First-principles data

r2SCAN gives the (120) surface plane of lead(IV) oxide (PbO2) (I4/m) a surface energy of 0.57 J/m2. r2SCAN+rVV10 gives In4Ge4Si4AsP3 (Cm) a static dielectric constant of 13.7. r2SCAN gives ZnBPO (R3m) a volume of 12.0 Å³/atom. r2SCAN gives ScMo2C2H (P-3m1) a shear modulus of 153 GPa and a Young's modulus of 382 GPa. r2SCAN predicts that In1 Li1 Sn2 (P4/mmm) has a computed band gap of 0.00 eV. HSE06 gives Be3 C4 Mg2 W1 (P-3m1) a computed band gap of 1.40 eV. HSE06 predicts that In1 O6 Sc3 (Ibca) has a computed band gap of 4.99 eV. Boltzmann equation in PET-MAD, on a structure that the potential relaxed and DFT didn't gives Ag1 Sc1 Se2 (P-3m1) (temperature: 300) a share of the lattice thermal conductivity that is tunnelling between modes at 300 K by the Boltzmann equation in a learned potential of 15.00 %, a share of the heat-carrying phonons' scattering that is by four-phonon collisions at 300 K by the Boltzmann equation in a learned potential of 24.0 %, a free path beyond which half of the heat is carried at 300 K by the Boltzmann equation in a learned potential of 2.0 nm, a lattice thermal conductivity along a at 300 K by the Boltzmann equation in a learned potential of 1.33 W/(m K), a lattice thermal conductivity along b at 300 K by the Boltzmann equation in a learned potential of 1.33 W/(m K) and a lattice thermal conductivity along c at 300 K by the Boltzmann equation in a learned potential of 0.72 W/(m K). rev-vdW-DF2 gives SbAsS3 (Cmc21) a formation energy of -0.14 eV/atom. r2SCAN predicts that B4 Mg1 Mn1 (Cmmm) has a computed band gap of 0.00 eV. r2SCAN gives the (0001) surface of Ti6Ge2N9 (P-3m1) a surface energy of 0.03 J/m2. r2SCAN gives Nb2 Re1 W1 (Fm-3m) a root-mean-square Fermi velocity of 8.43 10⁵ m/s.